Simulation summary

formula  space group  system  functional  remark  result
In3AlSb4  Amm2  -  PBEsol  -  cell volume per atom 33.2 A^3/atom
Cd4MgTe5  I-4m2  -3% biaxial strain in the (001) plane  HSE06  -  softest optical mode frequency at q = 0 (negative if unstable) 29.01 cm⁻¹
Ga4In3P6As  R3m  -1.5% biaxial strain in the (0001) plane  r2SCAN  without LO-TO splitting  highest phonon wavenumber at q = 0 (without LO–TO splitting) 387 cm⁻¹
ZnAgIn  P-6m2  -  LDA (VWN)  -  density of states N(E) averaged over approximately EF ± 0.2 eV 0.292 states/eV per atom; average electron speed at the Fermi level 11.17 10⁵ m/s
Al5PSb4  I-4  -1.2% biaxial strain in the (001) plane  LAK  -  cell volume per atom 28.0 A^3/atom
CuIrBa2  R3m  +1.5% biaxial strain in the (0001) plane  r²SCAN+SOC  -  cell volume per atom 36.2 A^3/atom
In4AuNi  P4/mmm  -  SevenNet-0 (machine-learned potential)  without LO-TO splitting  highest phonon wavenumber at q = 0 (without LO–TO splitting) 161 cm⁻¹
ZnCoRhTa  I-4m2  at 10 GPa  LDA  -  theoretical bandgap energy 0.00 eV
AlNi6Zr  P4/mmm  at 8 GPa  PBEsol  -  density of states N(E) averaged over approximately EF ± 0.2 eV 0.712 states/eV per atom
MoWAl  I4mm  -  r2SCAN  -  phonon-limited basal-plane resistivity at room temperature 60.59 μΩ-cm; phonon-limited resistivity along the c axis at room temperature 34.17 μΩ-cm; λe-ph 1.310; mean free path le of conduction electrons at room temperature 2.687 nm
In5Ga2Sb7  I-4m2  -  PBEsol  -  softest optical mode frequency at q = 0 (negative if unstable) 27.70 cm⁻¹
AlSe  P63/mmc  -  MS2  doubtful: it includes the strain energy of another functional's geometry  relative total energy (R3m phase taken as zero) 425.1 meV per atom
GaRh7  Fm-3m  on the lattice of Co7Ga  PBEsol  without LO-TO splitting  highest phonon wavenumber at q = 0 (without LO–TO splitting) 445 cm⁻¹
SnMg2O4  Cmc21  -  r²SCAN+D3(BJ)  doubtful: it includes the strain energy of another functional's geometry  ΔHf -2.48 eV per atom
AlInCu2Ag2Ti2  P-4m2  -  rVV10  -  ΔHf -0.06 eV per atom
ZnHg3SeTe3  Pmm2  -  Stillinger-Weber (force field)  without LO-TO splitting  highest phonon wavenumber at q = 0 (without LO–TO splitting) 260 cm⁻¹
MgAg2Al2  C2/m  -  r2SCAN  -  cell parameter a 13.26 Å; lattice constant b 4.453 Å; unit-cell parameter c 3.023 Å; density ρ 5.602 g/cm3; average distance from each atom to its closest neighbor 2.724 Å; conventional unit-cell parameter β 102.5 °
In2ZnCu2S5  Cm  -  HSE06  -  cell volume per atom 21.2 A^3/atom
CdPb4Te5  Immm  -  PBEsol  -  K0 46 GPa
FeReB2  Amm2  -  TM  -  density of states N(E) averaged over approximately EF ± 0.2 eV 0.552 states/eV per atom; average electron speed at the Fermi level 3.581 10⁵ m/s; DOS spin polarization near EF -33.59 %; largest local magnetic moment (spin contribution) 1.563 μB
RhLiNa2Cl6  R3  -0.8% uniaxial strain along [0001]  DD-r²SCANH  -  theoretical bandgap energy 5.62 eV
GeS2  I-42d  +3% biaxial strain in the (001) plane, other dimensions held  PBEsol  -  softest optical mode frequency at q = 0 (negative if unstable) 84.13 cm⁻¹
La2O2Se  I4/mmm  -1% biaxial strain in the (001) plane  MS1  -  strain energy 2.590 meV per atom; mean in-plane normal stress in the tension-positive convention -1.873 GPa
WVNbTi  F-43m  at 6 GPa  PBEsol  -  softest optical mode frequency at q = 0 (negative if unstable) 176.9 cm⁻¹
AlBiF6  R-3  -  r2SCAN  -  effective mass of electrons 0.97 m_e
Be2HgS2Se  R3m  -  PBEsol  without LO-TO splitting  highest phonon wavenumber at q = 0 (without LO–TO splitting) 589 cm⁻¹
RuLiF6  P312  +1.2% biaxial strain in the (0001) plane  PBEsol  without LO-TO splitting  highest phonon wavenumber at q = 0 (without LO–TO splitting) 639 cm⁻¹
MgTiCuZn  F-43m  +3% biaxial strain in the (110) plane  HSE06  -  softest optical mode frequency at q = 0 (negative if unstable) 100.5 cm⁻¹
PtPdNi4  F-43m  -  PBEsol+SOC  -  density of states N(E) averaged over approximately EF ± 0.4 eV 1.730 states/eV per atom; largest local magnetic moment (spin contribution) 0.639 μB; maximum absolute m_orb over all atomic sites 0.146 μB
Zn2STe  P3m1  +2.4% biaxial strain in the (11-20) plane  PBEsol  without LO-TO splitting  highest phonon wavenumber at q = 0 (without LO–TO splitting) 309 cm⁻¹
Pb2GeSn  Pmm2  -  HISS  -  theoretical bandgap energy 0.00 eV
Zr3HfO8  I-42m  -  r²SCAN+rVV10  -  cell volume per atom 11.1 A^3/atom